Compound; Case; Functional; Remark; Thermochemical threshold at 0 K [eV]
gas-phase dissociative ionization e⁻ + Rh(acac)(cod) → Rh(acac) + cod⁺ + 2 e⁻; acac: acetylacetonato, cod: 1,5-cyclooctadiene; PBE0-D3(BJ)//ωB97X-D3(BJ); "not checked against measurements; a ground state's spin is unsure"; 12.17
the gas-phase ion-pair formation e⁻ + ZnPh → Zn⁺ + Ph⁻ + e⁻; -; ωB97M-V//ωB97X-D3(BJ); not checked against measurements; 9.34
gas-phase reaction e + Ag(PF3) → PF3⁺ + Ag + 2e; -; PBE0-D3(BJ)//ωB97X-D3(BJ); not checked against measurements; 11.31
gas-phase dissociative electron attachment e⁻ + SiF2(OiPr) → SiF2 + OiPr⁻; -; B2GP-PLYP-D3(BJ)//ωB97X-D3(BJ); not checked against measurements; 1.24
gas-phase ion-pair formation e⁻ + ZnCl(acac) → Zn(acac)⁺ + Cl⁻ + e⁻; acac: acetylacetonato; r2SCAN-D4//ωB97X-D3(BJ); not checked against measurements; 7.91
gas-phase dissociative electron attachment e⁻ + SiMe(SH) → SiMe⁻ + SH; -; CCSD(T)//ωB97X-D3(BJ); not checked against measurements; 2.93
the gas-phase ion-pair formation e⁻ + BFI2 → BI2⁺ + F⁻ + e⁻; -; ωB97M-V//ωB97X-D3(BJ); not checked against measurements; 10.41
the gas-phase ion-pair formation e⁻ + Rh(Me-amd)(C2H4) → Rh(C2H4)⁺ + Me-amd⁻ + e⁻; Me-amd: N,N'-dimethylacetamidinato; ωB97M-V//ωB97X-D3(BJ); not checked against measurements; 8.39
the gas-phase dissociative ionization e⁻ + GeCl(NH2) → Ge(NH2)⁺ + Cl + 2 e⁻; -; ωB97M-V//ωB97X-D3(BJ); not checked against measurements; 10.95
gas-phase electron-impact dissociative ionization e + SiH2(PH3) → SiH(PH3)⁺ + H + 2e; -; ωB97M-V//ωB97X-D3(BJ); not checked against measurements; 9.99
the gas-phase ion-pair formation e⁻ + NI3 → NI2⁺ + I⁻ + e⁻; -; CCSD(T)//ωB97X-D3(BJ); "not checked against measurements; a ground state's spin is unsure"; 6.98
gas-phase dissociative ionization e⁻ + Cu(acac)(C2H4) → Cu(acac)⁺ + C2H4 + 2 e⁻; acac: acetylacetonato; B2GP-PLYP-D3(BJ)//ωB97X-D3(BJ); "not checked against measurements; the double hybrid and the other functionals disagree"; 10.12
the gas-phase dissociative electron attachment e⁻ + Nb(NH2)4 → Nb(NH2)3 + NH2⁻; -; r2SCAN-D4//ωB97X-D3(BJ); not checked against measurements; 3.28
the gas-phase dissociative electron attachment e⁻ + InMe(iBu) → InMe + iBu⁻; -; ωB97M-V//ωB97X-D3(BJ); not checked against measurements; 0.92
gas-phase ion-pair dissociation e⁻ + ICl3 → ICl2⁺ + Cl⁻ + e⁻; -; CCSD(T)//ωB97X-D3(BJ); not checked against measurements; 6.96
dissociative electron attachment to gas-phase OsOF2 yielding F⁻ and OsOF; -; B2GP-PLYP-D3(BJ)//ωB97X-D3(BJ); not checked against measurements; 1.42
gas-phase dissociative ionization e⁻ + Zr(CH2Ph)Cl3 → ZrCl3 + CH2Ph⁺ + 2 e⁻; -; PBE0-D3(BJ)//ωB97X-D3(BJ); not checked against measurements; 9.91
the gas-phase dissociative electron attachment e⁻ + AlMe(OMe)2 → AlMe(OMe) + OCH3⁻; -; r2SCAN-D4//ωB97X-D3(BJ); not checked against measurements; 3.23
e + ZnCl(OSiH3) → SiH3O + ZnCl+ + 2e (dissociative ionization, gas phase); -; PBE0-D3(BJ)//ωB97X-D3(BJ); not checked against measurements; 13.14
the gas-phase dissociative electron attachment e⁻ + AlF2Br → AlFBr + F⁻; -; ωB97M-V//ωB97X-D3(BJ); not checked against measurements; 3.26
gas-phase dissociative electron attachment e⁻ + AlH(NEtMe) → AlH⁻ + NEtMe; -; r2SCAN-D4//ωB97X-D3(BJ); not checked against measurements; 2.17
the gas-phase dissociative electron attachment e⁻ + NbOCl3 → NbCl3 + O⁻; -; ωB97M-V//ωB97X-D3(BJ); "not checked against measurements; unsure, as CCSD(T) disagrees"; 5.83
gas-phase ion-pair formation e⁻ + RuMe3 → RuMe2⁺ + CH3⁻ + e⁻; -; B2GP-PLYP-D3(BJ)//ωB97X-D3(BJ); not checked against measurements; 9.82
gas-phase ion-pair dissociation e⁻ + TiCl2(OH)2 → TiCl(OH)2⁺ + Cl⁻ + e⁻; -; CCSD(T)//ωB97X-D3(BJ); "not checked against measurements; some of this molecule's thresholds have a large triples correction"; 8.49
the gas-phase dissociative ionization e⁻ + NbF4 → NbF3 + F⁺ + 2 e⁻; -; B2GP-PLYP-D3(BJ)//ωB97X-D3(BJ); "not checked against measurements; a ground state's spin is unsure"; 23.07
gas-phase ion-pair formation e⁻ + InMe2(Me-amd) → InMe2⁺ + Me-amd⁻ + e⁻; Me-amd: N,N'-dimethylacetamidinato; PBE0-D3(BJ)//ωB97X-D3(BJ); not checked against measurements; 7.72
gas-phase dissociative electron attachment e⁻ + Ru(C4H6)(CO)2 → Ru(CO)2⁻ + 1,3-C4H6; ligand: butadiene; PBE0-D3(BJ)//ωB97X-D3(BJ); not checked against measurements; 1.35
gas-phase dissociative electron attachment e⁻ + Nb(OMe) → Nb⁻ + OCH3; -; r2SCAN-D4//ωB97X-D3(BJ); "not checked against measurements; an atom's spin-orbit lowering may be too small"; 3.61
gas-phase ion-pair formation e⁻ + BMe(OiPr) → BMe⁺ + OiPr⁻ + e⁻; -; PBE0-D3(BJ)//ωB97X-D3(BJ); not checked against measurements; 11.80
the gas-phase dissociative electron attachment e⁻ + SiI(OMe)2 → SiI(OMe)⁻ + OCH3; -; CCSD(T)//ωB97X-D3(BJ); not checked against measurements; 2.14
gas-phase dissociative electron attachment e⁻ + SnMe3I → SnMe2I⁻ + CH3; -; B2GP-PLYP-D3(BJ)//ωB97X-D3(BJ); not checked against measurements; 0.38
the gas-phase dissociative ionization e⁻ + FeF2(CO) → FeF2⁺ + CO + 2 e⁻; -; r2SCAN-D4//ωB97X-D3(BJ); not checked against measurements; 11.00